r2SCAN on HSE06 geometries run on GaP (gallium(III) phosphide), O–Si complex (O_P–Si_Ga), charge +1, spin 1/2, about Cs symmetry, nucleus: Ga with 4 P at 2.36 to 2.38 Å, 3.8 Å from the atom with the most spin, mean of 2 alike (remark: this charge is never the stable one) finished: net spin on the atom (in its Voronoi cell) = 0.012 electrons
ωB97X-D3(BJ) run on gas-phase reaction Pt(acac)2 + SiH2Cl2 → PtH(acac) + SiHCl2OC(CH3)(CHC(CH3)(O)), acac: acetylacetonate finished: activation entropy at 298 K and 1 bar (from separated reactants, singlet path) = -158.5 J/(mol K), zero-point contribution to the activation enthalpy (from separated reactants, singlet path) = -0.5 kJ/mol
TASK run on Ge on Si's site near the interface of HfO2/SiO2 on Si(001), 1.2 Å into the amorphous SiO2 from interface 2, the first interface of SiO2 with HfO2, at a site bonded to 4 O (remark: one site in one model; shallow levels aren't counted; includes a wider rearrangement of the stack) finished: stable charge with the Fermi level at the VBM of Si = 0.00 e, stable charge with the Fermi level at the CBM of Si = -2 e
r2SCAN on HSE06 geometries run on alpha-aluminum oxide [No. 167], Ga–vacancy complex (Ga_Al–V_Al), charge -2, spin 1/2, about C1 symmetry, nucleus: Ga with 6 O at 1.81 to 2.19 Å, part of the defect, 4.13 Å from the atom with the most spin (remark: the isotropic part lacks core polarization; in a test radical the isotropic part was over 25% off the all-electron value) finished: isotropic ⁶⁹Ga hyperfine coupling a = -5.21 MHz, axial ⁶⁹Ga hyperfine coupling b (A∥ = a + 2b) = 0.53 MHz